Task: estimate the r2SCAN result for B on Mg's site next to a vacancy of Mg in MgO [Fm-3m] (charge -1, Cs symmetry, local vibrational mode: the 3rd highest of 4, mainly a stretch of O-B).
Answer: normalized kinetic energy distribution (KED) weight in the mode for a neighboring O atom 1.46 Å away from the defect's B 0.36, fraction of the mode's kinetic energy on an O atom 1.39 Å from the defect's B (larger fraction of 2 such atoms) 0.25, fractional contribution to the mode's kinetic energy from the smaller contributor of 2 oxygen atoms 1.39 Å from the defect's boron 0.24 and fractional contribution of the defect's boron atom to the kinetic energy of the mode 0.11

Q: What does r2SCAN give for Be at the In position paired with a P-on-In antisite defect in cubic indium(III) phosphide [F-43m] (charge 0, Cs symmetry, local vibrational mode: the 2nd highest of 13 found about its light atoms) (remark: further local modes may be missing)?
A: The fractional contribution of the defect's beryllium atom to the kinetic energy of the mode is 0.82, the kinetic energy distribution (KED) fraction for one phosphorus atom 2.27 Å from the defect's beryllium is 0.06, the mode KE fraction on one P at 2.24 Å from defect Be (higher of 2 values) is 0.05, the fraction of the mode's kinetic energy on a P atom 2.24 Å from the defect's Be atom (smaller fraction of 2 such atoms) is 0.05 and the angular deviation from ⟨100⟩ of the motion of the beryllium atom in the defect is 19 deg.

Q: What does r2SCAN give for O on P's site next to O on P's site in zinc-blende GaP [F-43m] (charge +2, C2v symmetry, local vibrational mode: the 6th highest of 6 found about its light atoms, shared by the defect's O and O, in a phonon gap)?
A: The mode KE fraction on one Ga at 2.03 Å from defect O (4th highest of 4 values) is 0.03 and the vibration angle from a ⟨111⟩ direction for the other defect O atom is 6 deg.

Q: What does r2SCAN give for a vacancy on the Si sublattice paired with a H interstitial in 3C-silicon carbide (3C polytype, charge -1, C3v symmetry, local vibrational mode: the highest of 2, mainly a stretch of C-H)?
A: The fractional contribution of the defect's hydrogen atom to the kinetic energy of the mode is 0.93, the kinetic energy distribution (KED) fraction for one carbon atom 1.10 Å from the defect's hydrogen is 0.07 and the angular deviation from ⟨111⟩ of the motion of the hydrogen atom in the defect is 0 deg.

Q: What does r2SCAN give for Al at the Hf position paired with C at the O position in ordered Hf₀.₅Zr₀.₅O₂ [Pc] (polar orthorhombic phase, Hf and Zr in alternate (001) planes, charge 0, at a 3-fold site of O, C1 symmetry, local vibrational mode: the highest of 2, shared by the defect's C and Al)?
A: The fractional contribution of the defect's carbon atom to the kinetic energy of the mode is 0.59, the fractional contribution of the defect's aluminum atom to the kinetic energy of the mode is 0.24, the normalized kinetic energy distribution (KED) weight in the mode for a neighboring O atom 1.77 Å away from the defect's Al is 0.06 and the normalized kinetic energy distribution (KED) weight in the mode for a neighboring O atom 1.49 Å away from the defect's C is 0.04.

Task: estimate the r2SCAN result for Mn at the Ga position paired with Si at the Ga position in wurtzite gallium(III) nitride [P6₃mc] (charge 0, Cs symmetry, local vibrational mode: the 2nd highest of 8) (remark: may lie within the host's longitudinal optical band).
Answer: fraction of the mode's kinetic energy on an N atom 1.78 Å from the defect's Si (larger fraction of 2 such atoms) 0.37, fractional contribution of the defect's silicon atom to the kinetic energy of the mode 0.23, fractional contribution to the mode's kinetic energy from the smaller contributor of 2 nitrogen atoms 1.78 Å from the defect's silicon 0.14 and angle between the c axis and the displacement of the defect Si atom 84 deg

Task: estimate the r2SCAN result for C on Al's site next to Cl on O's site in α-Al2O3 [R-3c] (charge +1, C1 symmetry, local vibrational mode: the highest of 3, mainly a stretch of O-C).
Answer: fractional contribution of the defect's carbon atom to the kinetic energy of the mode 0.68, normalized kinetic energy distribution (KED) weight in the mode for a neighboring O atom 1.36 Å away from the defect's C 0.25 and angle between the c axis and the displacement of the defect C atom 61 deg

Task: estimate the r2SCAN result for B at the Si position paired with an O interstitial in zincblende Si₀.₅Ge₀.₅ (an ordered alloy, charge -1, C1 but nearly Cs symmetry, local vibrational mode: the 3rd highest of 6, mainly a stretch of Ge-B) (remark: the structure may be metastable in r2SCAN; less sure, as it changed much with one k-point).
Answer: fractional contribution of the defect's boron atom to the kinetic energy of the mode 0.92, kinetic energy distribution (KED) fraction for one germanium atom 2.14 Å from the defect's boron 0.04 and angular deviation from ⟨111⟩ of the motion of the boron atom in the defect 12 deg